First-principles data

| crystal | space group | case | method | result | measured |
|---|---|---|---|---|---|
| Ga1 Pt1 Zr1 | Pnma | - | GGA-PBE | computed band gap 0.00 eV | - |
| K1 Te2 Zr1 | R3m | - | r2SCAN+rVV10 | volume 30.8 Å³/atom | - |
| CsCl-type SrTe | - | - | r2SCAN+rVV10 | density 5.37 g/cm³; energy above competing phases 250 meV/atom; cohesive energy 4.01 eV/atom | SrTe (Fm-3m): cohesive energy 165 kcal/mol; SrTe (rock-salt, Fm-3m): density 4.83 g/cm³ |
| Ge1 Hf1 Te4 | Cmc2₁ | - | r2SCAN+rVV10 | shear modulus 21 GPa; Young's modulus 50 GPa | - |
| Co3 Fe6 Ga3 O16 | Pm | - | r2SCAN+U | largest atomic moment 3.98 μB; magnetisation 1.26 T; lead of parallel spins over the best other order -33 meV per magnetic atom | - |
| Rb2NaMoF6 | Fm-3m | - | r2SCAN+U | density 4.19 g/cm³; energy above competing phases -55 meV/atom | density 4.13 g/cm³ (elpasolite, powder) |
| C3 Cu1 Fe2 N3 | Cmc2₁ | - | r²SCAN | largest atomic moment 2.71 μB; magnetisation 0.68 T; size of the spin polarisation at Fermi level 99 %; lead of parallel spins over the best other order 14.8 meV per magnetic atom | - |
| Al1 Hf1 Lu2 Re5 | R3̄m | - | r²SCAN | formation energy -0.41 eV/atom | - |
| Hf2 In1 Pd2 Sb1 | I4̄2d | - | GGA-PBE | computed least direct gap 0.36 eV | - |
| Cs1 Ni1 O3 | P6₃/mmc | - | r2SCAN+U | density 4.76 g/cm³; energy above competing phases 212 meV/atom; states at Fermi level 0.74 per eV per atom | - |
| Bi1 Ir1 Se1 | Pca2₁ | - | r²SCAN | volume 21.3 Å³/atom | - |
| ordered AuBr₀.₂₅Cl₀.₇₅ | Pmm2 | gap: HSE06, wavelength: 589, thickness: 500 | r2SCAN+D4 | computed Kane energy of the transition across the least direct gap 0.00 eV | - |
| ZrTi4N5 | I4/m | - | r²SCAN | computed band gap 0.00 eV | - |
| Np2Zr3Si4 | P21/c | - | r²SCAN | largest atomic moment 3.63 μB; magnetisation 0.00 T; size of the spin polarisation at Fermi level 0.0 %; lead of parallel spins over the best other order -5 meV per magnetic atom | - |
| B4 Co1 Fe3 La1 | Pc | non-spin-polarized | r²SCAN | shear modulus 142 GPa; Young's modulus 352 GPa | - |
| Hg3 K1 Se4 Tl1 | C2/m | - | r2SCAN+rVV10 | formation energy -0.50 eV/atom | - |